| Crystal | Symmetry | System | Functional | Remark | Surface formation energy [J/m2] |
|---|---|---|---|---|---|
| Hf5As4(11-21) | P6_3/mcm | - | r2SCAN | - | 1.17 |
| Cs6MgGe8(210) | Pa-3 | - | r2SCAN | - | 0.27 |
| Sc2W5B7(130) | Cmcm | - | r2SCAN | - | 2.84 |
| PdAu6In(001) | I4/mmm | - | r2SCAN | - | 1.01 |
| RbYTi2O6 | P4/mmm | (001) surface | r2SCAN | - | 0.34 |
| In14AlSb3As12 | I-4 | (316) surface | r2SCAN | - | 0.55 |
| Nb10ZnAl4(201) | P2/m | - | r2SCAN | - | 2.34 |
| Ta3Fe4AlSb2(051) | Imm2 | without spin polarization | r2SCAN | may be polar | 2.38 |
| LiInHfZrS6(111) | C2 | - | r2SCAN+rVV10 | - | 0.59 |
| Li2TbYTe4 | Cm | (101) surface | r2SCAN+rVV10 | - | 0.52 |
| half-Heusler HfRhSb(100) | - | - | r2SCAN | - | 1.84 |
| CsCuHfS3(011) | Cmcm | - | r2SCAN | - | 0.45 |
| Ru7IrO16(110) | Immm | - | r2SCAN | - | 1.80 |
| YPd2Cu6Au4(010) | Immm | - | r2SCAN | - | 1.30 |
| LiCu3AlSbO6 | C2/c | (100) surface | r2SCAN | - | 1.03 |
| TiNbMo(01-11) | P3m1 | - | PBEsol | - | 2.41 |